Computed values

r2SCAN predicts that Ti6Al7 (space group P4/m, no. 83) has a shear modulus G of 81 GPa and a tensile modulus of 197 GPa.
r2SCAN predicts that NaPt4Ga2 (space group P42/mnm) has a shear modulus G of 46 GPa and a tensile modulus of 125 GPa.
r2SCAN gives Ti3O4 (space group I4/mmm) a shear modulus G of 121 GPa and a tensile modulus of 310 GPa.
r2SCAN+rVV10 predicts that In2Te3 (space group Cc, no. 9) has a total magnetic moment per atom of 0.0 Bohr magnetons per atom.
r2SCAN gives ScFe6Al6 (space group Immm, no. 71) a total magnetic moment per atom of 0.9 Bohr magnetons per atom.
r2SCANh gives TiV2O4 (space group P-1, no. 2) a total magnetic moment per atom of 0.0 Bohr magnetons per atom.
r2SCAN+rVV10 predicts that K2Nb3Se6 (space group Amm2, no. 38) (remark: with most of the surface rearranged) has an elongation of the Wulff shape of 1.08, an ECS flatness of 1.73, an area fraction of the dominant facet family in the Wulff shape of 34 %, a weighted surface energy of the Wulff shape of 0.69 J/m2, an E_form (5 nm NP) of -1.072 eV per atom and a particle sphericity from the Wulff construction of 0.89.
r2SCAN gives Na2TeO4 (space group Pbcn, no. 60) a crystallographic density D_x of 4.37 g/cm^3 and an E_coh per atom of 3.82 eV per atom. When it is measured, the density is 4.28 g/cm³ (orthorhombic, measured density).
G0W0 from r2SCAN (with r2SCAN's spin-orbit coupling added) predicts that Ag2SiTeS2 (space group Imm2, no. 44) has a theoretical direct QP gap (G₀W₀+SOC) of 1.82 eV and a theoretical energy of the minimum direct gap above E_g in G₀W₀ with SO coupling of 0.00 eV.
HSE06 gives Sr3Te2O9 (space group P6_3/mmc, no. 194) a theoretical smallest valence-to-conduction band separation at the same k-point of 4.34 eV.
r2SCAN predicts that stannite CuZn2InS4 (space group I-42m, no. 121) has a volume per atom of 20 Å^3/atom.
r2SCAN gives CrAs (space group Pnma) (no spin) an E_form of 0.0 eV per atom.
r2SCAN+rVV10 predicts that the (100) surface of Y3MgO (space group Pm-3m) has a surface formation energy of 1.2 J/m2.
r2SCAN predicts that Tl4V2O7(0001) surface (space group P-3m1, no. 164) has an electron affinity (semilocal DFT) of 2.27 eV and a semilocal ionization energy of 5.11 eV.
r2SCAN predicts that Zr3SnO8 (space group I-42m, no. 121) has an E_form of -3.2 eV per atom.
r2SCAN predicts that mullite-type Bi2Al4O9(001) surface has a surface formation energy of 0.9 J/m2.